Simulation summary

Formula & Symmetry & Method & Result \\
\hline
In$_2$Pd$_4$Y$_3$ & C2/m, monoclinic & r²SCAN & indium electric field gradient (V$_{zz}$) 16.4 ×10²¹ V/m²; (V$_{xx}$ − V$_{yy}$)/V$_{zz}$ at the In site 0.06; In NQCC (absolute value) 307 MHz; highest pure quadrupole resonance frequency of indium 51.1 MHz \\
Sc2InN & Cmcm & r²SCAN & indium electric field gradient (V$_{zz}$) 9.72 ×10²¹ V/m²; (V$_{xx}$ − V$_{yy}$)/V$_{zz}$ at the In site 0.09; In NQCC (absolute value) 181 MHz; highest pure quadrupole resonance frequency of indium 30.2 MHz; nitrogen electric field gradient (V$_{zz}$) 0.20 ×10²¹ V/m²; (V$_{xx}$ − V$_{yy}$)/V$_{zz}$ at the N site 0.18 \\
BiCHf$_2$ & P6$_3$/mmc, hexagonal & r²SCAN & bismuth electric field gradient (V$_{zz}$) -41.4 ×10²¹ V/m²; (V$_{xx}$ − V$_{yy}$)/V$_{zz}$ at the Bi site 0.00; Bi NQCC (absolute value) 422 MHz; highest pure quadrupole resonance frequency of bismuth 70.3 MHz \\
C$_3$S$_3$Ti$_2$V$_4$ & C2/c, monoclinic & r²SCAN & titanium electric field gradient (V$_{zz}$) -0.29 ×10²¹ V/m²; (V$_{xx}$ − V$_{yy}$)/V$_{zz}$ at the Ti site 0.21; Ti NQCC (absolute value) 1.73 MHz; highest pure quadrupole resonance frequency of titanium 0.368 MHz \\